Simulation summary

an isolated pair of neutral H and Li atoms (lowest electronic state found, spin-unrestricted) was studied in scalar-relativistic r2SCAN, where its net number of unpaired spins (0.05 Å apart) equals 0.00, its net number of unpaired spins (0.07 Å apart) equals 0.00, its net number of unpaired spins (0.1 Å apart) equals 0.00, its net number of unpaired spins (0.5 Å apart) equals 0.00, its net number of unpaired spins (0.6 Å apart) equals 0.00 and its net number of unpaired spins (0.7 Å apart) equals 0.00. rutile-type TiO2 with 1 Ga and 1 Ta substituted on the Ti sublattice per 8-formula-unit cell (most stable configuration found, cell and ions fully relaxed, Cm symmetry, ideal rutile axes (a ≤ b)) was studied in r2SCAN+rVV10 (remark: not checked against measurements; the cell is polar, so this may be a frozen ferroelectric's response; undoped rutile TiO2 comes out much too soft; includes local shifts around the defects), where its ionic polarization from formal charges equals 6.0 μC/cm². The reaction HfCl4 → HfCl3* + Cl* at a full inhibitor layer of butanethiol (bound by BuSH → C4H9S* + ½ H2; 5.7 per nm²) on Ru (0001), bare (1.57 nm² supercell, gas pressure 10 Pa) was studied in transition-state theory on optB88-vdW//r2SCAN+rVV10 (remark: not checked against measurements; from a constrained structure, not a true saddle; the inhibitors move aside, over an unknown barrier; the product can fall back, so it assumes a further step that takes 1 s; the top may be a constrained point on the way into the layer; with estimated vibrations), where its log10 of the net rate per site in s⁻¹, ignoring competing reactions (150 °C) equals -27.0, its log10 of the net rate per site in s⁻¹, ignoring competing reactions (250 °C) equals -24.3 and its log10 of the net rate per site in s⁻¹, ignoring competing reactions (350 °C) equals -22.5. Within PBEsol (partly with r2SCAN force constants) + T-matrix and Boltzmann transport, the Ge_In defect in bixbyite In2O3 [Ia-3, No. 206] (In(S6) site, q = +1, without phonon-carrier scattering, n_def = 1e20 cm⁻³) (remark: the same calculation in r2SCAN missed its lab check on dopants that give free carriers; the defect's scattering is probably a little low) is found to have a reduction of the lattice thermal conductivity at 300 K of 4.6 % and an added thermal resistivity at 300 K of 3.8 m K/kW. layered hexagonal (held flat) GaN with Zn on 4.17% of the cation sites and Ta on 2.08% of the cation sites (stress-free, one quasi-random Ga45Zn2TaN48 cell) was studied in PBEsol (remark: not checked against measurements), where its lattice constant a equals 3.313 Å and its lattice constant c equals 4.736 Å. Within r²SCAN, the N_Al defect in w-AlN (total spin moment of 1 μB in the -3 charge state and 0 μB in the -4 charge state, with a metastable structure in the -3 charge state) (remark: an unsure charge correction; one vibration describes it poorly; such values missed their lab check) is found to have a Huang Rhys factor (charge -3, from the geometry of charge -4) of 29, an effective phonon energy (charge -3, along the -3/-4 configuration coordinate) of 46 meV, a Huang Rhys factor (charge -4, from the geometry of charge -3) of 20, an effective phonon energy (charge -4, along the -3/-4 configuration coordinate) of 50 meV and an emission width at 0 K (hole capture at charge -4) of 0.42 eV. Within r2SCAN+rVV10, a free-standing (110) film of 8 cation layers cut from polar orthorhombic (Pca21) HfO2 (polar axis c, with 2 H2O taken up on each face per 36 Å² cell) (remark: not checked against measurements; sensitive to the arrangement of H) is found to have a magnitude of the difference between its faces' vacuum levels of 0.01 eV and a change in ionisation energy from the bare film (from the bulk band edge, mean of both faces) of 0.53 eV. Within r2SCAN+rVV10, a Pbcn ZrO2 (110) slab in vacuum (4 cation layers) (indexing cell: 5.0 × 5.6 × 5.2 Å, adsorbates: none) (remark: not checked against measurements; the Pbcn crystal isn't quite a minimum; it may have no barrier to the lower form; only metastable; the k-mesh can miss a band edge) is found to have an ionisation energy (mean of both faces) of 6.20 eV, an electron affinity (mean of both faces) of 1.98 eV and a calculated band gap (counting any surface states) of 4.2 eV. Within ωB97M-V//ωB97X-D3(BJ), RhCl(CO)2 + N2H4 → Rh(NH2)2Cl(CO)2 (gas phase, oxidative addition) (remark: this method missed its lab check on transition metals' reaction enthalpies) is found to have a reaction enthalpy at 298 K of -32.2 kJ/mol, a Gibbs energy of reaction at 100 °C and 1 bar of 28.2 kJ/mol, a Gibbs energy of reaction at 200 °C and 1 bar of 44.1 kJ/mol, a Gibbs energy of reaction at 300 °C and 1 bar of 59.6 kJ/mol and a Gibbs energy of reaction at 400 °C and 1 bar of 74.8 kJ/mol. Within PBEsol ΔSCF on r2SCAN+rVV10 geometries, an F atom (in F3S; bonded to S; one of 3 alike) of reacted SF4 (split into F3S (on Ir) and F (on Ir)) on bare (111)-oriented iridium surface (surface coverage 0.98 nm⁻²) (remark: not checked against measurements; other products may be lower) is found to have a core-level F 1s binding-energy shift (relative to F bonded to S in gaseous SF4, the mean over its unlike such atoms, after adding the adsorbate-free surface's work function) of -4.06 eV. anatase TiO2:Sn (7 Sn_Ti per 8 f.u.) (one quasirandom arrangement, vanishing stress tensor, sp. gr. P-42m, ideal anatase crystal axes labeled so that a ≤ b) was studied in LDA (remark: the same calculation in r2SCAN+rVV10 missed its lab check), where its soft-mode frequency along a equals 246 cm-1, its soft-mode frequency along b equals 246 cm-1, its soft-mode frequency along c equals 440 cm-1, its soft-mode share of the ionic permittivity along a equals 0.28, its soft-mode share of the ionic permittivity along b equals 0.28 and its soft-mode share of the ionic permittivity along c equals 0.90. the reaction CH2NH2* → CHNH2* + H* on Si-terminated MnP-type RhSi(011) (axes b < a < c) was studied in RPBE//rev-vdW-DF2, where its activation barrier from the adsorbed reactant equals 0.79 eV. Within ωB97M-V//ωB97X-D3(BJ), the gas-phase dissociation SeHMe⁺ → SeH⁺ + CH3 (remark: not checked against measurements) is found to have a dissociation energy at 0 K of 3.51 eV. Within optB88-vdW//r2SCAN+rVV10, the reaction OH* + MeSH → SMe* + H2O (MeSH = methanethiol) on SiOCH model surface of methylated a-SiO2 (2.8 Si-CH3/nm², 1.4 OH/nm²) (1.45 nm² periodic slab model) (remark: not checked against measurements; one patch of a glass that a learned potential made; the slab may have a lower form) is found to have a reaction energy (from the separated reactants to the adsorbed products) of 0.01 eV, a reaction energy (from the separated reactants to the separated products) of 0.36 eV and a desorption energy of the gaseous product of 0.34 eV. Within r²SCAN, the Au_Ga defect in beta-Ga2O3 (Ga site (6 × O, 1.94–2.07 Å), q = 0) (remark: such values missed their lab check, which had only other elements) is found to have an initial-state Ga 2p binding-energy shift from the perfect crystal (one atom 3.4 Å from the defect's centre, the 3rd highest in value of 3 sorts there) of -0.27 eV, an initial-state Ga 2p binding-energy shift from the perfect crystal (mean over 2 atoms 3.4 Å from the defect's centre, the 2nd highest in value of 3 sorts there) of 0.15 eV and an initial-state Ga 2p binding-energy shift from the perfect crystal (one atom 3.4 Å from the defect's centre, the highest in value of 3 sorts there) of 0.24 eV. Within PBE0-D3(BJ)//ωB97X-D3(BJ), dissociative electron ionisation of an isolated CClBrI molecule into CClBr⁺, atomic iodine and 2 outgoing electrons (remark: not checked against measurements) is found to have a thermochemical threshold energy at 0 K of 10.69 eV.